Calculated properties

crystal; case; functional; result
the second transition state in the aqueous cleavage of the Ga-P bond of Ga(OH)2(H2O)-PH2 (a cluster model of GaP) by OH⁻; "3 further explicit waters, etchant at 1 mol/L, hydrolysis; at this point: H transfer"; ωB97M-V/SMD//B3LYP-D4; "intrinsic atomic orbital charge on the central Ga 1.36 e; intrinsic atomic orbital charge on the leaving P -0.54 e"
the intermediate in the aqueous cleavage of the Ga-As bond of GaCl2(H2O)-AsH2 (a cluster model of GaAs) by OH⁻; "3 further explicit waters, etchant at 1 mol/L, hydrolysis; at this point: with the bond broken and no new group other than water on the metal"; ωB97M-V/SMD//B3LYP-D4; "intrinsic atomic orbital charge on the central Ga 1.07 e; intrinsic atomic orbital charge on the leaving As -0.62 e"